{"compound": "IGZO", "space_group": "P2/m", "system": "interstitial F atom complexed with substitutional Sn on the Ga site, no cation disorder, net spin moment per supercell 1 μB in charge state +1 and 0 μB in charge state 0", "method": "HSE06", "remark": "one vibration describes it poorly; such values missed their lab check", "effective phonon energy (charge +1, along the +1/0 configuration coordinate) [meV]": 20, "Huang Rhys factor (charge 0, from the geometry of charge +1)": 64, "effective phonon energy (charge 0, along the +1/0 configuration coordinate) [meV]": 27}
{"compound": "zinc-blende GaAs", "space_group": "F-43m", "system": "vacancy of As next to interstitial H, net spin 1 μB at charge -1 and 0 μB at charge -2", "method": "HISS", "remark": "one charge is never the lowest (negative U); the same atoms are lower as another defect; one vibration describes it poorly; such values missed their lab check", "effective phonon energy (charge -1, along the -1/-2 configuration coordinate) [meV]": 11, "Huang Rhys factor (charge -2, from the geometry of charge -1)": 64, "effective phonon energy (charge -2, along the -1/-2 configuration coordinate) [meV]": 13}
{"compound": "monoclinic hafnia", "space_group": "P21/c", "system": "vacant O site complexed with substitutional Mg on the Hf site, at the O site with 3 Hf neighbors (average distance 2.08 Å), spin moment 0 μB in the +2 charge state and 1 μB in the +1 charge state", "method": "DD-r2SCAN", "remark": "one charge is never the lowest (negative U); one vibration describes it poorly; such values missed their lab check", "effective phonon energy (charge +2, along the +2/+1 configuration coordinate) [meV]": 75, "Huang Rhys factor (charge +1, from the geometry of charge +2)": 130, "effective phonon energy (charge +1, along the +2/+1 configuration coordinate) [meV]": 31}
{"compound": "h-boron nitride", "system": "substitutional Be on the B site, total magnetic moment 1 μB for q = 0 and 0 μB for q = -1", "method": "HSE06", "remark": "such values missed their lab check", "effective phonon energy (charge 0, along the 0/-1 configuration coordinate) [meV]": 108, "relaxation energy (charge -1, from the geometry of charge 0) [eV]": 0.37, "Huang Rhys factor (charge -1, from the geometry of charge 0)": 2.5, "effective phonon energy (charge -1, along the 0/-1 configuration coordinate) [meV]": 134, "emission width at 0 K (electron capture at charge 0) [eV]": 0.58}